formula & symmetry & case & theory & remark & result \\
\hline
Ga2O3 (amorphous) & - & Ga atom (bonded to 5 O; 3.95 Å from the defect) at interstitial H (charge +1; as a hydroxyl; nearest metals Ga at 2.4 Å, Ga at 2.4 Å, Ga at 2.7 Å, Ga at 2.7 Å and Ga at 2.7 Å) & r²SCAN & not checked against measurements; a learned potential made the glass; without the cell's charged background, about 0.2 eV higher per unit of positive charge; with the core hole its sign may differ & Ga 1s binding energy shift in the initial-state approximation, relative to the Ga mean in the pristine film 0.46 eV; defect-induced initial-state shift in the Ga 1s binding energy of the same atom -0.07 eV \\
MoSi2 & #139 & Nb_{Si} & r²SCAN + defect scattering theory & not checked against measurements; only the initial slope, as a whole at.% may add far less; may not be converged with the cell's size & isotropic average of the dilute-limit defect resistivity per at.% 32.8 μΩ cm per at.%; dρ_0,a/dc (c → 0) 36.1 μΩ cm per at.%; out-of-plane (c-axis) residual resistivity per at.%, dilute limit 26.2 μΩ cm per at.% \\